Ba3SrAu2O4Cl2 [Cm]
functional: SevenNet-l3i5 (machine-learned potential)
formation energy: -2.08 eV per atom

Li2HgS2 [I4/mmm]
functional: DFT-r2SCAN
formation energy: -0.91 eV per atom